The reaction O-[C3H9Si]* + InCp → O-In* + [C3H9Si]C5H5 (InCp = (cyclopentadienyl)indium) at a full inhibitor layer of (dimethylamino)trimethylsilane (bound by SiMe3(NMe2) + H* → SiC3H9* + C2H7N; 2.5 per nm²), less one molecule per cell, on amorphous HfO₂ surface bearing 6.7 OH groups per nm² (A = 1.19 nm², P = 10 Pa) was studied in transition-state theory on rev-vdW-DF2//r²SCAN+rVV10 (remark: not checked against measurements; one patch of a glass that a learned potential made; with estimated vibrations), where its base-10 logarithm of the unimolecular rate constant from the adsorbed state in s⁻¹ at 250 °C equals -11.2.